Calculated properties

formula & system & functional & remark & shortest distance from the molecule's C to the surface's Pt [Å] & shortest distance from the molecule's Ru to the surface's Pt [Å] & elongation of the molecule's most stretched Ru-C bond on adsorption [%] & net Bader charge of the adsorbed molecule [e] \\
\hline
clean (111) surface of platinum & tricarbonyl(2,3-dimethylbutadiene)ruthenium adsorbed, 1.07 nm² surface unit cell & r2SCAN+rVV10 & its electronic state is in doubt; the adsorbed molecule has a nearly broken bond & 1.94 & 2.77 & 27 & 0.22 \\